r2SCAN+rVV10 gives In$_3$S$_4$Sb in R$\bar{3}$m a calculated E$_g$ of 0.00 eV.

DFT (r2SCAN) gives Nb$_4$Si in C2/m a formation energy per atom of -0.34 eV atom⁻¹.

DFT (r2SCAN) gives O$_6$WZn$_3$ in C2/c a magnetic moment of 0.00 Bohr magnetons per atom.

r2SCAN+rVV10 gives SSb$_4$Tl$_2$ in R$\bar{3}$m a magnetic moment of 0.00 Bohr magnetons per atom.

DFT (r2SCAN) gives GaMoO$_2$ in P2$_1$/m a maximum magnetic moment on an individual atom of 0.51 Bohr magnetons, a net magnetization of 0.00 T, a magnitude of the spin polarisation of the Fermi-level density of states of 0.00 % and a magnetic energy difference ΔE = E$_{other}$ − E$_{FM}$ (lowest-energy other order) of -47 meV per magnetic atom.

Measurements on MgO (fcc, Fm-3m) find a formation enthalpy of -143.84 kcal/mol (298 K). r2SCAN+U gives sodalite-type magnesium oxide (treated as non-magnetic) a formation energy per atom of -2.85 eV atom⁻¹.

r2SCAN+U+rVV10 predicts that Bi$_2$Co$_2$O$_5$ in Pc has a calculated density of 8.02 g/cm^3 and an energy above the lowest-energy combination of other phases of 135 meV/atom.

DFT (r2SCAN) predicts that Ca$_4$O$_6$Ru in R$\bar{3}$c has a calculated density of 4.25 g/cm^3, an energy above the lowest-energy combination of other phases of 15 meV/atom and a cohesive energy of the solid of 5.56 eV atom⁻¹.